With optB88-vdW//r2SCAN+rVV10, we obtain for the reaction [C5H7O2]* + Hf(OtBu)4 → OtBu* + [C5H7O2]Hf(OtBu)3* (Hf(OtBu)4 = tetrakis(tert-butoxo)hafnium) at a full inhibitor layer of acetylacetone (enol) (bound by Hacac + OH* → C5H7O2* + H2O; 3.3 per nm²), less one molecule per cell, on a-HfO2 with a surface OH coverage of 6.7 per nm² (lateral cell area: 1.19 nm²) (remark: not checked against measurements; one patch of a glass that a learned potential made) a reaction energy with the products still adsorbed, referenced to the separated reactants of -0.26 eV.
With r2SCAN+rVV10, we obtain for the reaction Mo(CO)6 → Mo(CO)5* + CO* at a full inhibitor layer of bis(dimethylamino)dimethylsilane (bound by SiMe2(NMe2)2 → SiC4H12N* + C2H6N*; 1.3 per nm²) on bare tungsten(110) (lateral cell area: 1.48 nm²) (remark: not checked against measurements; other bonds change too; the inhibitors move aside, over an unknown barrier) a reaction energy with the products still adsorbed, referenced to the separated reactants of -2.70 eV.
Calculations on the etch step (*Si)2(*SiH)SiH + H2O2(g) → (*Si)2SiH(OH) + *SiH(OH) (H2O2 breaking the Si-Si dimer bond) on (2×1)-reconstructed Si(100) carrying one H on every dimer atom (lateral cell area of 1.18 nm²) with r2SCAN+rVV10 yield a ZPE contribution to the adsorption energy of the unreacted adsorbed state of 0.03 eV.
Calculations on polar orthorhombic (Pca21) Hf0.5Zr0.5O2 with Yb on 6.25% of the cation sites and compensating vacancies on 1.56% of the O sites (stress-free, one quasi-random Hf15Zr15Yb2O63 cell, uniform polarization reversal with the polar and spacer layers swapping roles) with r2SCAN+rVV10 yield an average anion displacement during polarization switching, measured against the cations of 0.538 Å and a path-averaged dynamical charge of the anion of -1.96 e.
With harmonic transition-state theory on RPBE//rev-vdW-DF2, we obtain for the reaction Ru(acac)* + H* → Ru* + Hacac* on Al-terminated RuAl(100) (Hacac: acetylacetone (enol), acac: acetylacetonate) (remark: the barrier may be far too high, as the path may not begin at the reactant's lowest pose; only an estimate, as no saddle converged) a log10 of the forward rate constant in site⁻¹ s⁻¹ at 200 °C and unit coverages of -4.2, a log10 of the forward rate constant in site⁻¹ s⁻¹ at 300 °C and unit coverages of -1.0, a log10 of the forward rate constant in site⁻¹ s⁻¹ at 400 °C and unit coverages of 1.2 and a log10 of the reverse rate constant in s⁻¹ at 300 °C, per site at unit coverages of 4.8.
Calculations on Cr at the Ga position in gallium monoarsenide (using elemental reference phases for the atomic chemical potentials) with HSE06 (remark: a hybrid suits this metal reservoir poorly; not checked against measurements) yield a ΔHf (EF = E_VBM + Eg/2) of 1.50 eV, a q minimizing the formation energy E_f(q) at EF = Eg/2 above the VBM of -1 e, a formation energy E_f of the defect with charge +1 for a Fermi level at the top of the valence band of 1.47 eV, a formation energy E_f of the defect with charge 0 for a Fermi level at the top of the valence band of 1.55 eV and a formation energy E_f of the defect with charge -1 for a Fermi level at the top of the valence band of 2.18 eV.
Calculations on a Ga atom (bonded to 4 O; to 5 O without the defect; 3.30 Å from the defect) at an O vacancy holding one H (charge +1; as H on metal; the missing O was bonded to 1 In, 1 Ga and 2 Zn; nearest metals Zn at 2.0 Å, Zn at 2.0 Å, Ga at 2.2 Å, In at 2.9 Å and Zn at 3.1 Å) in amorphous InGaZnO_x (In/Ga/Zn molar ratio 2/1/2) with r²SCAN (remark: such values missed their lab check; a learned potential made the glass; includes a lasting rearrangement of the glass) yield a C_Q (e²qQ/h) of ⁷¹Ga of 20.3 MHz and an electric-field-gradient (EFG) asymmetry η of 0.71.
Calculations on tetrakis(dimethylamido)hafnium adsorbed on a full inhibitor layer of 3-hexyne (bound by hexyne → C6H9* + ½ H2; 2.7 per nm²) on bare Cu(111) (1.48 nm² cell) with transition-state theory on optB88-vdW//r2SCAN+rVV10 (remark: not checked against measurements; with estimated vibrations) yield a base-10 logarithm of the rate constant for desorption of the intact molecule in s⁻¹ at 150 °C of 10.4 and a base-10 logarithm of the rate constant for desorption of the intact molecule in s⁻¹ at 250 °C of 12.1.
Calculations on an In atom (bonded to 6 O; 3.77 Å from the defect) at an O vacancy holding one H (charge -1; as H on metal; the missing O was bonded to 1 Ga and 2 Zn; nearest metals Ga at 1.8 Å, Zn at 2.0 Å, Zn at 2.7 Å, Ga at 3.0 Å and Ga at 3.3 Å) in amorphous InGaZnO4 (cooled at 3 K/ps) with LAK on r2SCAN geometries (remark: such values missed their lab check, which had only other elements; a learned potential made the glass; metals trap two of the electrons, and in HSE06 such forms are almost never as stable as charge +1; includes a lasting rearrangement of the glass; the sign means little, as η is near 1) yield a ¹¹⁵In quadrupolar coupling constant C_Q of -119 MHz.
With r2SCAN+rVV10, we obtain for rock salt GaN with Dy on 16.7% of the cation sites (stress-free, one quasi-random Ga40Dy8N48 cell) an average AIM (Bader) charge of Ga of 1.65 e, an average AIM (Bader) charge of Dy of 1.96 e and an average AIM (Bader) charge of N of -1.70 e.
With ωB97M-V//r2SCAN+rVV10, we obtain for B2H6 on OH-terminated hexagonal La2O3(0001) with 10.0 OH per square nanometre (coverage 0.83 per nm², reacted: 1 of its B on 1 O, 1 of its H on 1 La, rearranged, and in the adsorbate 1 B-H bond opened, and in the surface 1 O-H bond opened and 1 O-H bond formed) (remark: not checked against measurements; one of several forms of this termination; the surface is metastable, as it has a lower form; other products may be lower) a reactive chemisorption energy, gas-phase reference (negative = exothermic) of -1.67 eV.
With ωB97M-V//PBE0-D3(BJ), we obtain for the gas-phase reaction ZnI2 + HF → ZnFI + HI (remark: not checked against measurements) a reaction enthalpy ΔHr at T = 298 K of 79.8 kJ mol⁻¹, a reaction free energy at 298 K and 1 bar of 76 kJ mol⁻¹, a reaction free energy at 500 K and 1 bar of 73 kJ mol⁻¹ and a reaction free energy at 700 K and 1 bar of 69 kJ mol⁻¹.
With RPBE//rev-vdW-DF2, we obtain for the reaction SiClOCH3* → SiOCH3* + Cl* on Si-terminated NbSi2(10-12) (remark: not checked against measurements) a reaction energy at infinite separation of the adsorbed species of -0.72 eV.
With binary-encounter-Bethe (BEB) theory on Hartree-Fock orbitals with an ωB97M-V threshold, we obtain for gaseous TiI4 (name: titanium tetraiodide) (remark: not checked against measurements; Hartree-Fock's electronic state may differ from DFT's) an electron-impact TICS at 70 eV of 23.0 Å², an electron-impact TICS at 100 eV of 21.1 Å², an electron-impact TICS at 200 eV of 15.5 Å², an electron-impact TICS at 500 eV of 8.57 Å² and an electron-impact TICS at 1000 eV of 5.07 Å².
With r2SCAN+rVV10, we obtain for the reaction SiH2Cl2(g) → SiH2Cl* + Cl* (dissociative adsorption) at the two atoms of one dimer (bare Si and bare Si) on hydrogen-covered Si0.5Ge0.5 (001) surface with 2×1 periodicity, apart from the reaction site, with in-plane lattice constrained to silicon (ε = −2.0%) (2.36 nm² slab cell) (remark: not checked against measurements; one random arrangement of the alloy) an adsorption energy of the reactant before it reacts (negative values mean binding) of -0.39 eV and an energy of reaction, from isolated reactants to product of -2.38 eV.
Calculations on the Ga–vacancy pair in metallic rhodium (most stable configuration on the diffusion path) with r²SCAN (remark: the same calculation in PBEsol missed its lab check) yield a relaxation volume of -4.5 Å3.